Al2ZrZn3Ir6 in Immm (+1.5% equibiaxial strain in (100), other strain components zero) was studied in BLYP, where its density of states within about 0.4 eV of the Fermi energy equals 0.251 states/eV per atom.
Within r2SCAN+rVV10, Al2Ir3Mn in P-3m1 is found to have a density of states within about 0.4 eV of the Fermi energy of 0.298 states/eV per atom, a degree of spin polarisation around EF of 61.04 % and a largest atomic spin magnetic moment of 3.821 μB.
Pt2Ta2HfS10 in C2/m (ε_biax = -1.5% in the (100) plane) was studied in DFT (LDA), where its density of states within about 0.4 eV of the Fermi energy equals 0.282 states/eV per atom.
Within DFT-PBEsol, Ga4In2AsN3Sb2 in P1 (remark: doubtful: it relaxed to a cell whose proportions differ from the given one's by over 8%) is found to have a density of states within about 0.4 eV of the Fermi energy of 0.151 states/eV per atom and an alloy formation enthalpy from the Cm parent compounds InGa2As2Sb and InGa2N2Sb of 21.69 meV/atom.
AlGa3SeTeS4 in Cm was studied in DFT-PBEsol, where its density of states within about 0.4 eV of the Fermi energy equals 0.098 states/eV per atom and its alloy formation enthalpy from the Cm parent compounds Ga3AlSeTe5 and Ga3AlSeS5 equals 31.84 meV/atom.
Within AM05, ZnNiRhAl in Imm2 is found to have a density of states within about 0.4 eV of the Fermi energy of 0.413 states/eV per atom.
TaZrC2 in P4mm was studied in MS2, where its density of states within about 0.4 eV of the Fermi energy equals 0.266 states/eV per atom.
Within DFT-r2SCAN, ZrHf3Si2 in Fmm2 is found to have a density of states within about 0.4 eV of the Fermi energy of 0.396 states/eV per atom, a max. Γ phonon freq. (computed cell) of 345.5 cm-1 and an alloy formation enthalpy from the I4/mcm parent compounds Hf2Si and Zr2Si of 3.014 meV/atom.
Nb4CN3 in Fmm2 was studied in rev-vdW-DF2, where its density of states within about 0.4 eV of the Fermi energy equals 0.361 states/eV per atom.
Within HSEsol, WCrMo8 in P-1 is found to have a density of states within about 0.4 eV of the Fermi energy of 0.477 states/eV per atom and an alloy formation enthalpy from the I4/m parent compounds Mo4Cr and Mo4W of 9.811 meV/atom.
Within DFT-PBEsol, Fe2PbO4 in Fd-3m (remark: not the ground state; doubtful: two programs disagree under PBEsol) is found to have a density of states within about 0.4 eV of the Fermi energy of 0.726 states/eV per atom.
Bi4Zr4ZnMg3 in I4mm was studied in DFT-r2SCAN, where its density of states within about 0.4 eV of the Fermi energy equals 0.427 states/eV per atom, its max. Γ phonon freq. (computed cell) equals 242.6 cm-1 and its alloy formation enthalpy from the P4/nmm parent compounds MgZrBi and ZnZrBi equals 7.327 meV/atom.
Within AM05, Au4Pd6LaSr in Immm (remark: doubtful: the average over energy may be far from the value at the Fermi level itself, and can even change the other way) is found to have a density of states within about 0.4 eV of the Fermi energy of 0.458 states/eV per atom.
Co3Pd2 in I4/mmm was studied in DFT-r2SCAN, where its density of states within about 0.4 eV of the Fermi energy equals 0.854 states/eV per atom, its degree of spin polarisation around EF equals -66.00 %, its max. Γ phonon freq. (computed cell) equals 265.9 cm-1 and its largest atomic spin magnetic moment equals 2.128 μB.
Fe2Sb2O7 in C2/m was studied in rMS-RPBEl (remark: not the ground state), where its density of states within about 0.4 eV of the Fermi energy equals 0.331 states/eV per atom, its degree of spin polarisation around EF equals -84.61 % and its largest atomic spin magnetic moment equals 3.797 μB.
Within rev-vdW-DF2, TiMo2AlC2 in P63/mmc is found to have a density of states within about 0.4 eV of the Fermi energy of 0.440 states/eV per atom.